PBEsol+SOC gives a (11-20)-oriented surface of CoRhF6 (R-3, rhombohedral) (5.0 Å film) (remark: doubtful: it includes the strain energy of another functional's geometry) a specific surface energy of 0.85 J/m2.
PET-OMat-S (machine-learned potential) predicts that a (110)-oriented surface of YbPtSb (F-43m, cubic) (11.5 Å film) has a specific surface energy of 1.09 J/m2.
HSEsol gives the (110) surface of LaYAgZn (F-43m) (12.9 Å film) (remark: doubtful: it includes the strain energy of another functional's geometry) a specific surface energy of 1.01 J/m2.
DFT (LDA) gives the (101) surface of La4YGa5 (P4/mmm) (3.6 Å film) (remark: doubtful: it includes the strain energy of another functional's geometry) a specific surface energy of 1.20 J/m2.
DFT (LDA) gives a (11-20)-oriented surface of ordered AlP0.4As0.2Sb0.4 (R3m, rhombohedral) (8.2 Å film) (remark: doubtful: it includes the strain energy of another functional's geometry) a specific surface energy of 0.76 J/m2.
DFT-r2SCAN gives a (001)-oriented surface of HfTaGe (P4/nmm, tetragonal) (7.4 Å film) a specific surface energy of 2.27 J/m2.
SevenNet-l3i5 (machine-learned potential) predicts that a (110)-oriented surface of InSn2Sb (I-42d, tetragonal) (7.0 Å film) has a specific surface energy of 0.19 J/m2.
MS-B86bl gives the (001) surface of Cd2SiO4 (Fddd) (8.9 Å film) (remark: doubtful: it includes the strain energy of another functional's geometry) a specific surface energy of 0.68 J/m2.
DFT-PBEsol gives a (001)-oriented surface of Ni2Al5 (C2/c, monoclinic) (13.2 Å film) a specific surface energy of 1.81 J/m2.
DFT-HSE06 gives a (110)-oriented surface of Na2AgCl3 (I4/mmm, tetragonal) (11.1 Å film) a specific surface energy of 0.14 J/m2.
HSE03 gives the (010) surface of MgNiIn (Pnma) (10.7 Å film) (remark: doubtful: it includes the strain energy of another functional's geometry) a specific surface energy of 0.98 J/m2.
r2SCAN+SOC gives a (110)-oriented surface of LaScZn2 (P4/mmm, tetragonal) (4.9 Å film) a specific surface energy of 1.08 J/m2.
r2SCAN+D3(BJ) gives the (11-20) surface of RbZnP (P-6m2) (8.1 Å film) a specific surface energy of 0.60 J/m2.
DFT (LDA) gives a (110)-oriented surface of Pd8Cu (I4/mmm, tetragonal) (11.5 Å film) (remark: doubtful: it includes the strain energy of another functional's geometry) a specific surface energy of 2.20 J/m2.
DFT-PBEsol gives a (100)-oriented surface of La2Ni2Sn (P4/mbm, tetragonal) (3.7 Å film) a specific surface energy of 1.17 J/m2.
MS-PBEl predicts that a (110)-oriented surface of ZrIrCoZn (F-43m, cubic) (4.3 Å film) (remark: doubtful: it includes the strain energy of another functional's geometry) has a specific surface energy of 1.89 J/m2.
DFT (LDA) predicts that a (100)-oriented surface of ordered In0.6Ga0.4As (C2, monoclinic) (4.7 Å film) (remark: doubtful: it includes the strain energy of another functional's geometry) has a specific surface energy of 1.02 J/m2.
HISS gives the (001) surface of Ca6Pt5Au (Immm) (14.7 Å film) (remark: doubtful: it includes the strain energy of another functional's geometry) a specific surface energy of 0.77 J/m2.
PET-OMAD-S (machine-learned potential) predicts that a (100)-oriented surface of Mg2ZnN2 (I4/mmm, tetragonal) (4.7 Å film) has a specific surface energy of 1.78 J/m2.
MACE-MPA-0 (machine-learned potential) gives the (001) surface of ScVSb (Pnma) (12.6 Å film) a specific surface energy of 1.40 J/m2.
PET-OMat-S (machine-learned potential) gives the (10-10) surface of La3CoAl3Si2 (P-62m) (12.2 Å film) a specific surface energy of 0.90 J/m2.
DFT-HSE06 gives the (110) surface of LiNbOsSn (F-43m) (6.7 Å film) (remark: doubtful: it includes the strain energy of another functional's geometry) a specific surface energy of 2.24 J/m2.
DFT-r2SCAN predicts that a (100)-oriented surface of NbVO5 (P4/nmm, tetragonal) (13.5 Å film) has a specific surface energy of 0.72 J/m2.
MACE-MPA-0 (machine-learned potential) predicts that a (001)-oriented surface of NbNi4P2 (P42/mnm, tetragonal) (5.3 Å film) has a specific surface energy of 2.02 J/m2.